DFT results

When Sc (Fm-3m, cubic) is calculated with r2SCAN, the first-neighbor distance r(Sc–Sc) is 3.30 Å.
We ran r2SCAN on YCu4P3 (P4/mmm) and found that its partial DOS of Y 4d states at EF per eV and Y atom is 0.22, its partial DOS of Cu 3d states at EF per eV and Cu atom is 0.065 and its partial DOS of P 3p states at EF per eV and P atom is 0.16.